{"formula": "K₃LuV₂O₈", "sg": "P-3m1", "xc": "r²SCAN", "valence-band hole effective mass within the ab plane [mₑ]": 4.6, "m_h* (∥ c) [mₑ]": 4.2}
{"formula": "Hg2Ta2F11", "sg": "C2/c", "xc": "r²SCAN", "hole mass 3° off the bc-plane normal [mₑ]": 0.098}
{"formula": "Tl2SiSe3", "sg": "P-1", "xc": "r2SCAN+rVV10", "effective mass of holes at 15° to the b-axis [mₑ]": 0.49, "m_h* at 21° from [10−1] [mₑ]": 0.74, "hole mass 19° off the bc-plane normal [mₑ]": 4.4}
{"formula": "AgBSe₂", "sg": "C2/m", "xc": "r2SCAN+rVV10", "b-axis hole effective mass [mₑ]": 0.44, "m_h at 14° to the (001) plane normal [mₑ]": 0.62, "valence-band hole effective mass at an angle of 14° to a [mₑ]": 2.0}
{"formula": "C₅H₅N₃O", "sg": "P2₁/c", "xc": "r2SCAN+rVV10", "b-axis hole effective mass [mₑ]": 5.2, "m_h* at 6° from [101] [mₑ]": 13}
{"formula": "CdInIO6", "sg": "P-31c", "xc": "r²SCAN", "valence-band hole effective mass within the ab plane [mₑ]": 4.2, "m_h* (∥ c) [mₑ]": 2.7}
{"formula": "C₂₄H₃₅I₂NO₅", "sg": "P1", "xc": "r2SCAN+rVV10", "valence-band hole effective mass at an angle of 5° to a [mₑ]": 22, "m_h* at 10° from [01−1] [mₑ]": 42}
{"formula": "MnCr₃(PO₄)₄", "sg": "Pm", "xc": "r2SCAN+U", "m_h* (∥ c) [mₑ]": 2.1, "b-axis hole effective mass [mₑ]": 4.6, "hole effective mass along the a axis [mₑ]": 4.8}
{"formula": "TlBi2NpO8", "sg": "C2/m", "xc": "r²SCAN", "b-axis hole effective mass [mₑ]": 1.0, "m_h at 17° to the (001) plane normal [mₑ]": 1.2, "valence-band hole effective mass at an angle of 17° to a [mₑ]": 3.4}
{"formula": "C₁₇H₁₇N₃", "sg": "P-1", "xc": "r2SCAN+rVV10", "effective mass of holes at 4° to the b-axis [mₑ]": 33}
{"formula": "SrPb₂S₃", "sg": "Immm", "xc": "r2SCAN+rVV10", "b-axis hole effective mass [mₑ]": 0.19, "hole effective mass along the a axis [mₑ]": 0.40, "m_h* (∥ c) [mₑ]": 0.52}
{"formula": "KYVBr6", "sg": "P-31c", "xc": "r2SCAN+U+rVV10", "valence-band hole effective mass within the ab plane [mₑ]": 27, "m_h* (∥ c) [mₑ]": 23}
{"formula": "RbCuCl₂", "sg": "R-3m", "xc": "r2SCAN+rVV10", "valence-band hole effective mass within the ab plane [mₑ]": 38, "m_h* (∥ c) [mₑ]": 7.5}
{"formula": "InPO₄·H₂O", "sg": "P-1", "xc": "r²SCAN", "m_h* at 8° from [111] [mₑ]": 3.6, "m_h* at 17° from [01−1] [mₑ]": 5.7, "valence-band hole effective mass at an angle of 15° to a [mₑ]": 20}
{"formula": "C8H12N2S4", "sg": "P21/c", "xc": "r2SCAN+rVV10", "m_h* normal to the bc plane [mₑ]": 2.8, "m_h* (∥ c) [mₑ]": 15, "b-axis hole effective mass [mₑ]": 17}
{"formula": "FrTlS₄", "sg": "P1", "xc": "r2SCAN+rVV10", "m_h at 20° to the (001) plane normal [mₑ]": 1.0, "m_h* at 5° from [110] [mₑ]": 1.2, "m_h* at 19° from [1−10] [mₑ]": 2.4}
{"formula": "RbPt₂S₃", "sg": "P-3m1", "xc": "r2SCAN+rVV10", "valence-band hole effective mass within the ab plane [mₑ]": 1.5, "m_h* (∥ c) [mₑ]": 6.2}
{"formula": "KCu₂OsBr₈", "sg": "P-1", "xc": "r2SCAN+rVV10", "m_h* at 4° from [111] [mₑ]": 1.8, "effective mass of holes at 10° to the b-axis [mₑ]": 23}
{"formula": "BaCu₂S₂", "sg": "Pnma", "xc": "r²SCAN", "b-axis hole effective mass [mₑ]": 0.39, "m_h* (∥ c) [mₑ]": 1.6, "hole effective mass along the a axis [mₑ]": 2.0}
{"formula": "C3H6CdO6", "sg": "C2/c", "xc": "r2SCAN+rVV10", "b-axis hole effective mass [mₑ]": 1.1, "hole mass 6° off the bc-plane normal [mₑ]": 35}
{"formula": "CsUPo₂", "sg": "P6₃/mmc", "xc": "r2SCAN+rVV10", "valence-band hole effective mass within the ab plane [mₑ]": 1.6}
{"formula": "La₃AgGeS₇", "sg": "P6₃", "xc": "r²SCAN", "valence-band hole effective mass within the ab plane [mₑ]": 1.3, "m_h* (∥ c) [mₑ]": 4.7}
{"formula": "YInO3", "sg": "P63cm", "xc": "r²SCAN", "valence-band hole effective mass within the ab plane [mₑ]": 3.8, "m_h* (∥ c) [mₑ]": 1.5}
{"formula": "YAgO₂", "sg": "R-3m", "xc": "r²SCAN", "valence-band hole effective mass within the ab plane [mₑ]": 1.3, "m_h* (∥ c) [mₑ]": 2.5}